Within r2SCAN+D3(BJ)+SOC, Ag1 Pt1 Zn7 in Fmm2 is found to have a N(E) within ~0.4 eV of EF of 0.237 states/eV per atom.
A neutral Ir vacancy (next to 8 Ir and 4 Pt) in FeIr6Pt in P4/mmm (32-atom cell) was studied in PBEsol, where its N(E) within ~0.4 eV of EF equals 1.147 states/eV per atom, its spin polarization ratio near the Fermi energy equals 10.78 %, its net spin magnetic moment per cell equals 8.304 μ_B and its largest single-site spin moment (m_max) equals 2.256 μ_B.
Within PBEsol, a Pt dopant on an Au site in Au1 Ba1 Ge1 in P213 (12.5% Pt) is found to have a N(E) within ~0.4 eV of EF of 0.480 states/eV per atom.
A neutral Te-on-Se antisite in Pb2CdSe2Te in Immm (30-atom cell) was studied in PBEsol, where its N(E) within ~0.4 eV of EF equals 0.143 states/eV per atom.
Sc4SbTeSeS in P2/m was studied in LAK, where its N(E) within ~0.4 eV of EF equals 0.480 states/eV per atom.
Within HSE06, Rh1 Si1 Ta1 in Pnma is found to have a N(E) within ~0.4 eV of EF of 0.197 states/eV per atom.
A neutral vacant W site (site 2 of 3) in Nb1 Ta2 W5 in Pmm2 (32-atom cell) was studied in LDA, where its N(E) within ~0.4 eV of EF equals 0.867 states/eV per atom.
Within r2SCAN, a neutral vacant Sr site (site 2 of 2) in Fe2 O9 Sn1 Sr3 in P-3 (45-atom cell) is found to have a N(E) within ~0.4 eV of EF of 0.187 states/eV per atom, a net spin magnetic moment per cell of 22.01 μ_B and a largest single-site spin moment (m_max) of 3.505 μ_B.
A Re dopant on a Fe site (next to 4 Fe and 4 Ge) in D03 Fe3Ge (1 in 24) was studied in rVV10, where its N(E) within ~0.4 eV of EF equals 0.901 states/eV per atom, its spin polarization ratio near the Fermi energy equals -9.67 %, its net spin magnetic moment per cell equals 42.24 μ_B and its largest single-site spin moment (m_max) equals 2.543 μ_B.
Bi1 Hf1 O6 Sr2 in P21/c was studied in r2SCAN (remark: doubtful: a missing or small moment may come from starting with too little spin, or none), where its N(E) within ~0.4 eV of EF equals 0.212 states/eV per atom.
An Au dopant on a Pd site (site 2 of 4) in Ag1 Bi2 Pd9 in P4/mmm (1 in 18) was studied in MS-B86bl, where its N(E) within ~0.4 eV of EF equals 0.588 states/eV per atom.
Within PBEsol, Al3 Pt1 Ti2 in P63/mmc is found to have a N(E) within ~0.4 eV of EF of 0.952 states/eV per atom, a spin polarization ratio near the Fermi energy of -2.68 % and a largest single-site spin moment (m_max) of 0.197 μ_B.
A Hg dopant on a Zn site in Ca1 F5 Zn1 in C2/c (1 in 4) was studied in N12, where its N(E) within ~0.4 eV of EF equals 0.727 states/eV per atom.
Within HSE06, a neutral Au-on-La antisite in La2AgAu3Sn4 in P-4m2 (30-atom cell) is found to have a N(E) within ~0.4 eV of EF of 0.304 states/eV per atom.
Within GAM, a neutral vacant Zr site (next to 3 C and 2 O) in C4 O3 Zr8 in C2/m (30-atom cell) is found to have a N(E) within ~0.4 eV of EF of 0.308 states/eV per atom.
Within PBEsol, a neutral vacant Zn site (site 2 of 4) in Ca3 Sr1 Zn8 in P3m1 (36-atom cell) is found to have a N(E) within ~0.4 eV of EF of 0.503 states/eV per atom.